cubic KMnF₃ (ferromagnetic (110) planes stacked antiferromagnetically) was studied in rev-vdW-DF2+U (remark: doubtful: it includes the strain energy of another functional's geometry), where its energy relative to the FM-initialized state equals -9.55 meV per Mn atom. Within LDA, Mn6MgInC2 in Fm-3m (no spin) (remark: doubtful: it includes the strain energy of another functional's geometry) is found to have an energy relative to the FM-initialized state of 102.1 meV per Mn atom. BiMn2SbO6 in R3 (no spin) was studied in PBEsol+U, where its energy relative to the FM-initialized state equals 3495 meV per Mn atom. cubic MnS₂ in Fd-3m, #227 (ferromagnetic (001) planes stacked antiferromagnetically) was studied in PBE (remark: doubtful: it includes the strain energy of another functional's geometry), where its energy relative to the FM-initialized state equals 44.79 meV per Mn atom. Within PBE, rhombohedral MnCdTe₂ in R3m, #160 (ferromagnetic (10-10) planes stacked antiferromagnetically) (remark: doubtful: it includes the strain energy of another functional's geometry) is found to have an energy relative to the FM-initialized state of -48.72 meV per Mn atom. Mn3AlC in Pm-3m (no spin) was studied in TPSS (remark: doubtful: it includes the strain energy of another functional's geometry), where its energy relative to the FM-initialized state equals 187.8 meV per Mn atom. Within PBEsol, paraelectric hexagonal YMnO₃ (spin-unpolarized) is found to have an energy relative to the FM-initialized state of 1610 meV per Mn atom. Within LDA, tetragonal CaMn₂Pb₂ in I4/mmm, #139 (ferromagnetic (110) planes stacked antiferromagnetically) (remark: doubtful: it includes the strain energy of another functional's geometry) is found to have an energy relative to the FM-initialized state of -36.98 meV per Mn atom. L12 MnPt3 in Pm-3m (no spin) was studied in PBE (remark: doubtful: it includes the strain energy of another functional's geometry), where its energy relative to the FM-initialized state equals 1466 meV per Mn atom. Within WC, 2H-BaMnO3 in P63/mmc (no spin) (remark: doubtful: it includes the strain energy of another functional's geometry) is found to have an energy relative to the FM-initialized state of 565.3 meV per Mn atom. rhombohedral ordered MnSe₀.₅Te₀.₅ in R3m, #160 (spin-unpolarized) was studied in PBE (remark: doubtful: it includes the strain energy of another functional's geometry), where its energy relative to the FM-initialized state equals 1078 meV per Mn atom. hexagonal CaMnN₂ in P6₃/mmc, #194 (spin-unpolarized) was studied in PBEsol (remark: doubtful: it includes the strain energy of another functional's geometry), where its energy relative to the FM-initialized state equals 630.4 meV per Mn atom. Within vdW-DF-C09, CdMnSSe in P3m1 (no spin) (remark: doubtful: it includes the strain energy of another functional's geometry) is found to have an energy relative to the FM-initialized state of 1475 meV per Mn atom. Within PBE+U, pyrochlore In₂Mn₂O₇ (spin-unpolarized) (remark: doubtful: it includes the strain energy of another functional's geometry) is found to have an energy relative to the FM-initialized state of 3114 meV per Mn atom. antiperovskite Mn3GaC in Pm-3m (no spin) was studied in WC (remark: doubtful: it includes the strain energy of another functional's geometry), where its energy relative to the FM-initialized state equals 166.1 meV per Mn atom. trigonal Mn₂PCl in P3m1, #156 (spin-unpolarized) was studied in revPBE (remark: doubtful: it includes the strain energy of another functional's geometry), where its energy relative to the FM-initialized state equals 748.9 meV per Mn atom. hexagonal MgMn₆Sn₆ in P6/mmm, #191 (ferromagnetic (0001) planes stacked antiferromagnetically) was studied in PBEsol (remark: doubtful: it includes the strain energy of another functional's geometry), where its energy relative to the FM-initialized state equals 30.53 meV per Mn atom. pyrochlore Y₂Mn₂O₇ (spin-unpolarized) was studied in PBEsol+U (remark: doubtful: it includes the strain energy of another functional's geometry), where its energy relative to the FM-initialized state equals 2974 meV per Mn atom. Within PBE, monoclinic NaMnF₄ in P2₁/c, #14 (spin-unpolarized) is found to have an energy relative to the FM-initialized state of 2043 meV per Mn atom. Within PBEsol, monoclinic MnSnTa₂O₈ in C2/m, #12 (spin-unpolarized) is found to have an energy relative to the FM-initialized state of 1641 meV per Mn atom. antiperovskite Mn₃ZnC in Pm-3m, #221 (spin-unpolarized) was studied in TPSS (remark: doubtful: it includes the strain energy of another functional's geometry), where its energy relative to the FM-initialized state equals 286.1 meV per Mn atom. Within LDA, hexagonal K₆MnSe₄ in P6₃mc, #186 (spin-unpolarized) (remark: doubtful: it includes the strain energy of another functional's geometry) is found to have an energy relative to the FM-initialized state of 2177 meV per Mn atom. Within WC, MnO2 in Fd-3m (no spin) (remark: doubtful: it includes the strain energy of another functional's geometry) is found to have an energy relative to the FM-initialized state of 1066 meV per Mn atom. Within LAK, tetragonal Mn₂Sb in P4/nmm, #129 (spin-unpolarized) (remark: doubtful: it includes the strain energy of another functional's geometry) is found to have an energy relative to the FM-initialized state of 1124 meV per Mn atom.